DFT results

| crystal | space group | case | theory | remark | result |
|---|---|---|---|---|---|
| AgAlSnTe4 | I-4, no. 82 | CB electrons | HSE06 + SOC | - | maximum PF/τ at 300 K 4.7 ×10¹⁰ W/(m K² s); maximum PF/τ at 600 K 14 ×10¹⁰ W/(m K² s); maximum PF/τ at 900 K 22 ×10¹⁰ W/(m K² s) |
| zinc germanium phosphide | P-4m2, no. 115 | at 300 K | r²SCAN | - | upper cut-off frequency enclosing 50% of the integrated spectral thermal conductivity κ(ω) for 100 nm grains 91 1/cm; upper cut-off frequency enclosing 90% of the integrated spectral thermal conductivity κ(ω) for 100 nm grains 165 1/cm |
| CaWO4 | I41/a | - | r²SCAN | - | highest LO frequency of the IR-active modes 903 1/cm |
| K4Na2SbAs | P-6m2, no. 187 | at 300 K | r2SCAN+rVV10 | - | cubic anharmonic force as a percentage of the harmonic force at classical thermal displacements 23; four-phonon share of heat-carrying phonon scattering in per cent 10; off-diagonal contribution to lattice thermal conductivity in percent 15 |
| orthorhombic tin tungstate | - | CB electrons | HSE06 + SOC | - | Seebeck coefficient at 600 K and a carrier concentration of 1e+18 cm⁻³ -682 μV/K; Seebeck coefficient at 600 K and a carrier concentration of 1e+19 cm⁻³ -484 μV/K; Seebeck coefficient at 600 K and a carrier concentration of 1e+20 cm⁻³ -287 μV/K; Seebeck coefficient at 600 K and a carrier concentration of 1e+21 cm⁻³ -104 μV/K |
| Fe3Pd5 | Cmmm, no. 65 | - | r²SCAN | - | 1D u_rms(Fe) at 298 K 0.087 Å; 1D u_rms(Pd) at 298 K 0.076 Å |
| molybdenum tetraphosphide | C2/c, no. 15 | - | r2SCAN + SOC | The undoped crystal's own electrons and holes change the coefficient by 10 μV/K or more up to 10²⁰ per cm³ at 300 K, up to 10²⁰ at 600 K and up to 10²⁰ at 900 K, and the second set's often at heavier doping and lower temperature too. Those values, of which some even have their sign reversed, hang on the overlap, and on giving electrons and holes the same relaxation time. r2SCAN can close a real gap. HSE06 gives these bands a gap of 0.03 eV | undoped electrical conductivity over relaxation time along the best-conducting direction at 300 K 21 ×10¹⁸ per Ω m s; undoped electrical conductivity over relaxation time along the best-conducting direction at 600 K 25 ×10¹⁸ per Ω m s; undoped electrical conductivity over relaxation time along the best-conducting direction at 900 K 31 ×10¹⁸ per Ω m s; electrical conductivity divided by relaxation time (undoped, second-best conducting axis, 300 K) 20 ×10¹⁸ per Ω m s; electrical conductivity divided by relaxation time (undoped, second-best conducting axis, 600 K) 23 ×10¹⁸ per Ω m s; electrical conductivity divided by relaxation time (undoped, second-best conducting axis, 900 K) 27 ×10¹⁸ per Ω m s |
| MgZnTe2 | Pmn21, no. 31 | - | r2SCAN+rVV10 and r2SCAN | signs depend on the cell's orientation | piezoelectric constant d15 -2.5 pC/N; piezoelectric constant d24 2.3 pC/N; piezoelectric constant d31 -0.5 pC/N; piezoelectric constant d32 1.3 pC/N; piezoelectric constant d33 -0.9 pC/N |